According to DFT-LDA, NaMgAs (sodium magnesium arsenide) [P6̄m2] has a DOS within ~0.2 eV of EF of 0.059 states/eV per atom.

At the SevenNet-l3i5 (machine-learned potential) level, Rb₂SnTeO₆ [R3] shows a C44 of 19.35 GPa, a Hill-averaged Poisson ratio of 0.275, an aggregate compressional wave velocity VP of 4.168 km s⁻¹, a transverse acoustic velocity vT in polycrystalline form of 2.323 km s⁻¹ and a Debye temperature ΘD from the average sound velocity of 296.2 K.

At the DFT (r2SCAN) level, calcium nickel nitride (CaNiN) [P4₂/mmc] shows a basal-plane resistivity due to electron-phonon scattering at 300 K of 2.725 μΩ cm, a c-axis electron-phonon resistivity at 300 K of 118.3 μΩ cm, a λe-ph of 0.069 and an electron mean free path λ (300 K) of 34.36 nm.

At the r2SCAN+D3(BJ)-ATM level, BeS₂ (beryllium sulfide) [Pa3̄] shows a calculated electronic band gap of 1.82 eV.

At the DFT (PBEsol) level, AlPS₂Te₂ [P1] shows a G_Hill of 10.89 GPa, an E_Hill of 27.58 GPa, a largest normal-mode wavenumber at the simulation cell's Brillouin-zone center of 491.3 cm^-1, a Hill-averaged Poisson ratio of 0.267, an aggregate compressional wave velocity VP of 2.980 km s⁻¹ and a transverse acoustic velocity vT in polycrystalline form of 1.681 km s⁻¹.

At the PBEsol+U level, BaMoPO₆ [P312] (remark: not the ground state) shows an average volume per atom of 13.6 Å³/atom.

At the DFT (r2SCAN) level, ordered In₀.₄Al₀.₆Sb [R3m] shows a lowest Γ-point phonon frequency excluding acoustic modes (imaginary reported as negative) of 29.41 cm^-1.

According to DFT (r2SCAN), ordered Sc₀.₂₅Ga₀.₅Al₀.₂₅N [P4̄2m] (-0.8% isotropic strain within the (100) plane) has an average volume per atom of 11.8 Å³/atom.

According to r2SCAN+D3(BJ), PSeCl [R3m] has a formation enthalpy of -0.22 eV/atom.

At the rVV10 level, LuSbO₃ [R3m] shows a calculated electronic band gap of 3.05 eV.

At the DSH level, ordered CoPSe₀.₂₅S₀.₇₅ [R3] (+2.4% isotropic strain within the (101̄0) plane) shows a calculated electronic band gap of 2.07 eV.

According to r2SCAN+D4, ordered AgZnAl₀.₅Ga₀.₅S₃ [P1] has a harmonic average of the effective mass of holes over crystal directions of 1.178 m_0.